Simulation summary

beryllium diphosphide (I4₁/amd)
functional: r2SCAN+rVV10
density: 2.52 g/cm3
ΔE vs. competing phases: 61 meV atom⁻¹
atomization energy per atom: 4.00 eV atom⁻¹
experiment: BeP2 (phase not stated): density 2.49 g/cm³

SSc₂Te (R3m)
functional: r2SCAN+rVV10
density: 4.96 g/cm3
ΔE vs. competing phases: 41 meV atom⁻¹
atomization energy per atom: 5.26 eV atom⁻¹
density of states at the Fermi level: 0.12 per eV per atom